At the r2SCAN50 level, Gd3SbO7 (Cmcm) shows a calculated largest energy gap near the Fermi level of 8.261 eV, a calculated E_gap (HOMO-LUMO) of 8.261 eV and a largest single-site spin moment (m_max) of 6.978 Bohr magnetons.
According to DFT (LDA), arsenic replacing selenium (AsSe) (site 2 of 3) in Pt2 S3 Se3 Zr1 (P3m1) (1 in 12) (remark: doubtful: it includes the strain energy of another functional's geometry) has a ΔE_sub of 0.28 eV.
According to M11, Al2 In5 P4 Sb3 (Cm) has a calculated largest energy gap near the Fermi level of 4.395 eV and a calculated E_gap (HOMO-LUMO) of 4.395 eV.
At the DFT (PBEsol) level, Co4 Ge1 Si1 (Pmn2_1) shows a D_calc of 8.728 g/cm³, a mean nearest-neighbor separation of 2.309 Å, a length of lattice vector a of 3.713 Å, a b of 4.887 Å, a unit cell dimension c of 7.055 Å and an average bond length from Si to its 10 closest atoms of 2.400 Å.